Calculations on an O atom (bonded to 1 In and 2 Zn; 2.81 Å from the defect) at an O vacancy (charge 0; the missing O was bonded to 2 Ga and 1 Zn; nearest metals Ga at 1.7 Å, Ga at 1.8 Å, Zn at 1.9 Å, Zn at 2.9 Å and Zn at 3.6 Å) in amorphous InGaZnO$_{4}$ with a low mass density of 5.24 g cm⁻³ with HSE06 on r2SCAN geometries (remark: such values missed their lab check; a learned potential made the glass) yield a C_Q (e²qQ/h) of ¹⁷O of 5.19 MHz.